Simulation summary

Within r²SCAN, Yb₂AlSi₂ in P4/mbm is found to have an average second-order on-site IFC of Yb atoms of 113 N/m, an average second-order on-site IFC of Al atoms of 71 N/m and an average second-order on-site IFC of Si atoms of 129 N/m.

Within r2SCAN+rVV10, CuCN₂ in Cmcm is found to have an average second-order on-site IFC of Cu atoms of 170 N/m, an average second-order on-site IFC of C atoms of 824 N/m and an average second-order on-site IFC of N atoms of 485 N/m.

Sr₂FeRhO₆ in R3̄ was studied in r2SCAN+U, where its average second-order on-site IFC of Sr atoms equals 88 N/m, its average second-order on-site IFC of Fe atoms equals 191 N/m, its average second-order on-site IFC of Rh atoms equals 587 N/m and its average second-order on-site IFC of O atoms equals 160 N/m.

Within r²SCAN, K₂Sb₄O₁₁ in C2/m is found to have an average second-order on-site IFC of K atoms of 16 N/m, an average second-order on-site IFC of Sb atoms of 598 N/m and an average second-order on-site IFC of O atoms of 243 N/m.

CaGe₄O₉ in C2 was studied in r²SCAN, where its average second-order on-site IFC of Ca atoms equals 87 N/m, its average second-order on-site IFC of Ge atoms equals 540 N/m and its average second-order on-site IFC of O atoms equals 290 N/m.

Within r²SCAN, MgZn₇Se₈ in F4̄3m is found to have an average second-order on-site IFC of Mg atoms of 114 N/m, an average second-order on-site IFC of Zn atoms of 96 N/m and an average second-order on-site IFC of Se atoms of 136 N/m.

K₂PdC₂ in P3̄m1 was studied in r²SCAN, where its average second-order on-site IFC of K atoms equals 30 N/m, its average second-order on-site IFC of Pd atoms equals 170 N/m and its average second-order on-site IFC of C atoms equals 494 N/m.

α-Bi was studied in r2SCAN+rVV10, where its average second-order on-site IFC of Bi atoms equals 76 N/m.

Cu₂ZnHfS₄ in I4̄2m was studied in r²SCAN, where its average second-order on-site IFC of Cu atoms equals 61 N/m, its average second-order on-site IFC of Zn atoms equals 99 N/m, its average second-order on-site IFC of Hf atoms equals 271 N/m and its average second-order on-site IFC of S atoms equals 155 N/m.

monoclinic KYW₂O₈ was studied in r²SCAN, where its average second-order on-site IFC of K atoms equals 38 N/m, its average second-order on-site IFC of Y atoms equals 210 N/m, its average second-order on-site IFC of W atoms equals 826 N/m and its average second-order on-site IFC of O atoms equals 260 N/m.

Ga₂TeSe₄ in I4/m was studied in r2SCAN+rVV10, where its average second-order on-site IFC of Ga atoms equals 154 N/m, its average second-order on-site IFC of Te atoms equals 79 N/m and its average second-order on-site IFC of Se atoms equals 121 N/m.

Sc₂TiO₅ in Cmcm was studied in r²SCAN, where its average second-order on-site IFC of Sc atoms equals 280 N/m, its average second-order on-site IFC of Ti atoms equals 332 N/m and its average second-order on-site IFC of O atoms equals 210 N/m.

Within r2SCAN+U, NbVF₆ in P1̄ is found to have an average second-order on-site IFC of Nb atoms of 512 N/m, an average second-order on-site IFC of V atoms of 254 N/m and an average second-order on-site IFC of F atoms of 118 N/m.

BaGe₇P₁₂ in R3̄ was studied in r²SCAN, where its average second-order on-site IFC of Ba atoms equals 28 N/m, its average second-order on-site IFC of Ge atoms equals 204 N/m and its average second-order on-site IFC of P atoms equals 176 N/m.

Within r2SCAN+rVV10, TlHgAsS₃ in Cmce is found to have an average second-order on-site IFC of Tl atoms of 28 N/m, an average second-order on-site IFC of Hg atoms of 75 N/m, an average second-order on-site IFC of As atoms of 187 N/m and an average second-order on-site IFC of S atoms of 107 N/m.

BaMn₂P₂ in I4/mmm was studied in r²SCAN, where its average second-order on-site IFC of Ba atoms equals 49 N/m, its average second-order on-site IFC of Mn atoms equals 126 N/m and its average second-order on-site IFC of P atoms equals 121 N/m.